Q: What does r2SCAN+rVV10 give for a surface Al atom (bonded to 3 O, and to C of the adsorbate; 0.4 Å above the adsorbate-free surface's top heavy atom) beside intact adsorbed GaMe3 on bare α-Al2O3(0001) (coverage 0.73 per nm²) (remark: at best metastable, as a reacted form is lower)?
A: The shortest bond length Al-O is 1.71 Å, the longest bond length Al-O is 1.78 Å and the bond length Al-C (to the adsorbate) is 2.10 Å.